First-principles data

According to HSE06, monoclinic zinc tantalate [C2/m, #12] has a calculated band gap of 5.5 eV. Experiment gives ZnTa2O6 (Pbcn) a band gap of 4.36 eV.

According to HISS, the (100) surface plane of tetragonal Ti$_{5}$In$_{2}$Sn intermetallic [I4/mmm, #139] (6.2 Å film) has a calculated band gap of 0.0 eV.

At the HSE06 level, the (100) surface plane of orthorhombic YPdAs (yttrium palladium arsenide) [Pnma, #62] (10.4 Å film) shows a calculated band gap of 0.2 eV.

According to HSE06, tetragonal RuRh$_{2}$NiAl$_{4}$ intermetallic [P4mm, #99] has a calculated band gap of 0.0 eV.

According to HISS, the (111) surface of In3Sn [Pm-3m] (5.4 Å film) has a calculated band gap of 0.0 eV. Experiment gives bulk In3Sn (I4/mmm) a band gap of 0 eV (a metal, no gap).

At the r2SCAN+rVV10 level, the (11$\bar{2}$0) surface plane of rhombohedral CuCoS$_{2}$ (copper cobalt sulfide) [R$\bar{3}$m, #166] (11.6 Å film) shows a calculated band gap of 0.3 eV.

According to HSE06, the (001) surface of KAsF6 [C2/m] (4.2 Å film) has a calculated band gap of 8.6 eV.

According to HSE06, the (110) surface of Ta2Ru3Al [P4/mmm] (8.8 Å film) has a calculated band gap of 0.0 eV.

At the LDA level, the (10$\bar{1}$1) surface plane of rhombohedral Au$_{8}$AgZn$_{6}$ intermetallic [R$\bar{3}$, #148] (11.9 Å film) shows a calculated band gap of 0.0 eV.

According to r2SCAN+rVV10, the (010) surface plane of monoclinic La$_{2}$NiAu$_{2}$ intermetallic [C2/m, #12] (6.0 Å film) has a calculated band gap of 0.0 eV.

At the HSE06 level, the (100) surface of Ti3MoC4 [I4/mmm] (6.4 Å film) shows a calculated band gap of 0.0 eV.

According to HSE06, monoclinic La$_{2}$YCu$_{3}$O$_{6}$ (lanthanum yttrium copper oxide) [C2/m, #12] has a calculated band gap of 3.9 eV.

At the PBEsol level, Cs2UI2Br4 [I4/mmm] (remark: doubtful) shows a calculated band gap of 0.0 eV.

According to HSE06, the (110) surface plane of tetragonal CaZrIr$_{2}$ intermetallic [P4/mmm, #123] (9.1 Å film) has a calculated band gap of 0.0 eV.

At the r2SCAN level, orthorhombic hafnium digermanide(110) surface [Cmcm, #63] (3.7 Å film) shows a calculated band gap of 0.0 eV. When bulk HfGe2 (Cmcm) is measured, the band gap is 0 eV (a metal, no gap).

At the HISS level, hexagonal MnNi$_{3}$ intermetallic [P6$_{3}$/mmc, #194] shows a calculated band gap of 0.0 eV. Experimentally, MnNi3 (ordered fcc, Pm-3m) has a band gap of 0 eV (metallic, no gap).